DFT results

Within DFT (PBEsol), Ag3In2 [C2/m, #12] is found to have a lowest zone-centre optic mode frequency (negative when imaginary) of -29.85 cm^-1.

Within HSE06 hybrid DFT, ordered Ga0.875Al0.125As0.25Sb0.75 [Pm, #6] (+2.4% equibiaxial strain in (001)) is found to have a calculated minimum direct band gap of 0.186 eV.

AlCu2Pt2 [R-3m, #166] was studied in r2SCAN meta-GGA, where its lattice constant a equals 2.728 Å, its cell parameter along the c axis equals 32.10 Å, its ρ equals 13.11 g/cm³ and its average nearest-neighbor distance ⟨dNN⟩ equals 2.591 Å.

ordered Cu3VS2Te0.5Se1.5 [Cm, #8] (+1% equibiaxial strain in (001)) was studied in r2SCAN0, where its calculated band-gap energy equals 2.4 eV.

ordered Pd5AuSe0.5S0.5 [I4/mmm, #139] (+2% strain applied along the [001] axis) was studied in DFT (PBEsol), where its density of electronic states g(E) within roughly 0.4 eV on either side of the Fermi level equals 0.639 states/eV per atom, its energy relative to the unstrained structure equals 2.243 meV atom⁻¹ and its stress along the uniaxial loading direction (positive for tension) equals 2.417 GPa.

Within HSE06 hybrid DFT, TiAlMo5 [Fmm2] (at 3 GPa) is found to have a calculated band-gap energy of 0.0 eV.

SrAg2GeS4 [Pmn21] (+3% biaxial strain in the (100) plane, other dimensions held) was studied in r2SCAN meta-GGA, where its calculated band-gap energy equals 1.6 eV. In the lab, unstrained SrAg2GeS4 (tetragonal) shows a band gap of 1.73 eV.

Within SevenNet-0 (machine-learned potential), Fe3MnNi3 [R3m, #160] is found to have a bulk modulus B of 263 GPa.

ordered Ge0.5Sn0.25Si0.25O2 [Pmmm, #47] (+2% strain applied along the [001] axis) was studied in MACE-MPA-0 (machine-learned potential), where its energy relative to the unstrained structure equals 4.355 meV atom⁻¹ and its stress along the uniaxial loading direction (positive for tension) equals 6.744 GPa.

Al3HfNiPt2Zr2 [Amm2, #38] was studied in r2SCAN meta-GGA, where its density of electronic states g(E) within roughly 0.4 eV on either side of the Fermi level equals 0.368 states/eV per atom.

AlHf2KO6 [Amm2, #38] was studied in DFT (PBEsol), where its calculated band-gap energy equals 2.6 eV.

Within DFT (PBEsol), ordered In0.2Al0.8As0.8Sb0.2 [R3m, #160] (+0.5% equibiaxial strain in (0001)) is found to have a volume per atom of 25 Å^3/atom.

Within HSE06+D3(BJ), C5H4Br2OS2 [C2/c, #15] (under an applied pressure of 4 GPa) is found to have an average electron effective mass of 0.82 m0.

MoN2Nb [P-3m1, #164] was studied in MACE-MPA-0 (machine-learned potential), where its formation enthalpy equals -0.7 eV atom⁻¹.

Sr3RuS6 [R-3c] was studied in HSE06 hybrid DFT, where its calculated band-gap energy equals 0.0 eV.

Within r2SCAN meta-GGA, LuSiSm [I4/mmm, #139] (constrained to the SmScSi lattice) is found to have a net magnetic moment μ of 2.0 μB/atom.

Within revTPSS, GeSb2Te4 [R-3m] (+1.5% biaxial strain in the (0001) plane) is found to have a density of electronic states g(E) within roughly 0.2 eV on either side of the Fermi level of 0.393 states/eV per atom.

Within SCAN, C3Ta3TiW2 [P3m1, #156] is found to have a density of electronic states g(E) within roughly 0.2 eV on either side of the Fermi level of 0.454 states/eV per atom.

Within DFT-LDA, Ta2MoS2Se4 [P3m1] is found to have a reflectance at 589 nm of 37.71 %, a refractive index at a wavelength of 589 nm of 3.903, an extinction coefficient at 589 nm of 1.011, a refractive index at a wavelength of 193 nm of 1.758 and an extinction coefficient at 193 nm of 2.230.

Ni3Si2Zr [C2/m, #12] was studied in r2SCAN-L, where its density of electronic states g(E) within roughly 0.4 eV on either side of the Fermi level equals 0.577 states/eV per atom.

Within PET-OMat-S (machine-learned potential), Au2CoSn2 [P3m1, #156] (remark: doubtful: it relaxed to a cell whose proportions differ from the given one's by over 8%) is found to have a C44 of 30.27 GPa, a Poisson's ratio νH in the Hill approximation of 0.388, a polycrystalline longitudinal elastic wave velocity vl of 2.849 km s⁻¹, a S-wave velocity of the polycrystalline material of 1.218 km s⁻¹ and a θD from elastic constants of 150.1 K.

PuS [P63/mmc] (started as wurtzite) was studied in DFT (PBEsol), where its net magnetic moment μ equals 2.9 μB/atom.

Within DFT (PBEsol), CrGaInO6Sc [R3, #146] is found to have a calculated band-gap energy of 1.1 eV.

BaBiCuS2Se [Cmcm, #63] was studied in SCAN0, where its calculated band-gap energy equals 3.0 eV.